Computed values

With binary-encounter-Bethe (BEB) theory on G0W0 levels//ωB97X-D3(BJ), we obtain for gaseous TaMe4 (name: tetramethyltantalum) (remark: not checked against measurements; a structure keeps a stray imaginary mode) an electron-impact TICS at 50 eV of 19.5 Å², an electron-impact TICS at 70 eV of 20.1 Å², an electron-impact TICS at 100 eV of 19.1 Å², an electron-impact TICS at 200 eV of 14.7 Å², an electron-impact TICS at 500 eV of 8.46 Å² and an electron-impact TICS at 1000 eV of 5.08 Å².

With binary-encounter-Bethe (BEB) theory on G0W0 levels//ωB97X-D3(BJ), we obtain for gaseous MoO(NMe2) (name: (dimethylamido)oxomolybdenum) (remark: not checked against measurements) an electron-impact TICS at 50 eV of 14.9 Å², an electron-impact TICS at 70 eV of 15.7 Å², an electron-impact TICS at 100 eV of 15.4 Å², an electron-impact TICS at 200 eV of 12.4 Å², an electron-impact TICS at 500 eV of 7.35 Å² and an electron-impact TICS at 1000 eV of 4.48 Å².

Calculations on gaseous HfCl2(OiPr) (name: dichloro(isopropoxo)hafnium) with binary-encounter-Bethe (BEB) theory on G0W0 levels//ωB97X-D3(BJ) (remark: not checked against measurements) yield an electron-impact TICS at 50 eV of 20.6 Å², an electron-impact TICS at 70 eV of 21.7 Å², an electron-impact TICS at 100 eV of 20.9 Å², an electron-impact TICS at 200 eV of 16.5 Å², an electron-impact TICS at 500 eV of 9.60 Å² and an electron-impact TICS at 1000 eV of 5.80 Å².

With binary-encounter-Bethe (BEB) theory on G0W0 levels//ωB97X-D3(BJ), we obtain for gaseous Cu(PMe3) (name: (trimethylphosphine)copper) (remark: not checked against measurements) an electron-impact TICS at 50 eV of 17.5 Å², an electron-impact TICS at 70 eV of 18.2 Å², an electron-impact TICS at 100 eV of 17.8 Å², an electron-impact TICS at 200 eV of 14.6 Å², an electron-impact TICS at 500 eV of 9.07 Å² and an electron-impact TICS at 1000 eV of 5.70 Å².

Calculations on gaseous Nb(NEt2)3 (name: tris(diethylamido)niobium) with binary-encounter-Bethe (BEB) theory on G0W0 levels//ωB97X-D3(BJ) (remark: not checked against measurements) yield an electron-impact TICS at 50 eV of 49.8 Å², an electron-impact TICS at 70 eV of 52.0 Å², an electron-impact TICS at 100 eV of 50.1 Å², an electron-impact TICS at 200 eV of 39.2 Å², an electron-impact TICS at 500 eV of 22.7 Å² and an electron-impact TICS at 1000 eV of 13.7 Å².

With binary-encounter-Bethe (BEB) theory on G0W0 levels//ωB97X-D3(BJ), we obtain for gaseous NbOCl (name: chlorooxoniobium) (remark: not checked against measurements) an electron-impact TICS at 50 eV of 10.2 Å², an electron-impact TICS at 70 eV of 10.6 Å², an electron-impact TICS at 100 eV of 10.3 Å², an electron-impact TICS at 200 eV of 8.17 Å², an electron-impact TICS at 500 eV of 4.81 Å² and an electron-impact TICS at 1000 eV of 2.92 Å².

Calculations on gaseous Pd(PMe3) (name: (trimethylphosphine)palladium) with binary-encounter-Bethe (BEB) theory on G0W0 levels//ωB97X-D3(BJ) (remark: not checked against measurements) yield an electron-impact TICS at 50 eV of 22.6 Å², an electron-impact TICS at 70 eV of 23.3 Å², an electron-impact TICS at 100 eV of 22.3 Å², an electron-impact TICS at 200 eV of 17.6 Å², an electron-impact TICS at 500 eV of 10.3 Å² and an electron-impact TICS at 1000 eV of 6.22 Å².